DFT results

r²SCAN run on monoclinic Ba3Ga2Ge2 in C2/m finished: mean ε2 over 800–2500 nm (interband only, no Drude term) = 16